Calculated properties

Calculations on a (101) slab of tetragonal In4 Pd5 Zr1 (#123) (6.5 Å film) with HSE06 (remark: doubtful: it includes the strain energy of another functional's geometry) yield a γ_surf of 1.40 J/m2.
With r2SCAN, we obtain for Te_I (site 1 of 2) in rhombohedral Cs1 I6 Rb2 Y1 (#146) (1 in 18) a cell parameter a of 8.997 angstrom, a c lattice constant of 23.25 angstrom, a mean shortest interatomic distance from the doping site of 3.024 angstrom and a lattice volume change on a per-atom basis of 0.188 %.